formula  symmetry  case  functional  remark  formation enthalpy [eV]
Li5PCl2  P2/m, no. 10  neutral V(Li) (site 3 of 5), 32-atom supercell, referenced to the pure elements  r²SCAN+D4  doubtful: it includes the strain energy of another functional's geometry  2.0